* zinc-blende InP (F-43m, cubic), B_P, neutral defect with 2 unpaired electrons: r2SCAN (remark: rough, as its electronic state depends on the k-points) distance of the boron atom from its nominal lattice position 0.06 angstrom